Calculations on Br1 C1 Cu1 O1 (space group Pmn2₁, orthorhombic) with SOGGA11-X yield a theoretical band gap of 5.7 eV. Calculations on Al3PAs2 (space group Imm2) with mBJ yield a theoretical band gap of 2.2 eV.